[HSE06] Ti4Pd(001) surface (I4/mmm), 8.5 Å thin film: computed band gap = 0.00 eV
[r2SCAN] HfAuAg(110) surface (P4/mmm), 5.0 Å thin film: work function = 4.44 eV
[HISS] C40 vanadium disilicide(11-20) surface (P6_222), 5.3 Å thin film: work function = 4.39 eV; vs experiment: VSi2 (P6222): work function 3.2 eV (298 K)
[r²SCAN+D3(BJ)] NbPo2H (R3m), 2D form, thickness of 3 layers: computed smallest direct gap = 1.450 eV
[LDA] LaAgMoWO8 (I-4): computed band gap = 2.58 eV
[SCAN+rVV10] V5GaAl2, (100)-oriented slab, t_film ≈ 9 Å, surface ∥ parent {110}_tet, In replacing the outermost Al: density of states within about 0.2 eV of the Fermi level = 0.785 states/eV per atom
[r²SCAN+rVV10] Mn4Co3Ni(100) surface (I4/mmm), 8.0 Å thin film: density of states within about 0.2 eV of the Fermi level = 0.485 states/eV per atom, spin polarisation near the Fermi level = 7.40 %, largest spin moment on one atom = 3.760 μB
[r2SCAN] Cu2HgSnS2Te2 (C2) (remark: doubtful: the average over energy may be far from the value at the Fermi level itself, and can even change the other way): density of states within about 0.4 eV of the Fermi level = 0.128 states/eV per atom